DFT results

Calculations on BaSrTi2S6 (P-6m2, No. 187) with PET-OMAD-S (machine-learned potential) yield a lowest optical phonon frequency at Γ (imaginary shown as negative) of -87.53 1/cm.
With MACE-MPA-0 (machine-learned potential), we obtain for Sc8O8STe3 (P4/mmm) a lowest optical phonon frequency at Γ (imaginary shown as negative) of -86.20 1/cm.
Calculations on NbWSi4 (F222, No. 22) with PET-MAD-S 1.6 (machine-learned potential) yield a lowest optical phonon frequency at Γ (imaginary shown as negative) of 181.6 1/cm.
With GFN1-xTB (tight binding), we obtain for VMo3S6Se2 (Pm, No. 6) (remark: doubtful: it relaxed to a cell whose proportions differ from the given one's by over 8%) a lowest optical phonon frequency at Γ (imaginary shown as negative) of 11.95 1/cm.
Calculations on CdHgPCl (Pmm2, No. 25) (-1.2% biaxial strain in the (010) plane) with GGA-PBE yield a lowest optical phonon frequency at Γ (imaginary shown as negative) of 52.04 1/cm.
With GGA-PBEsol, we obtain for GeSiS4 (I-4) a lowest optical phonon frequency at Γ (imaginary shown as negative) of 102.9 1/cm.
Calculations on rutile germanium oxide (P4_2/mnm, No. 136) (+0.8% uniaxial strain along [100]) with GGA-PBEsol yield a lowest optical phonon frequency at Γ (imaginary shown as negative) of 144.1 1/cm.
With PET-OMAD-S (machine-learned potential), we obtain for HgAg3 (Pm-3m) a lowest optical phonon frequency at Γ (imaginary shown as negative) of 95.16 1/cm.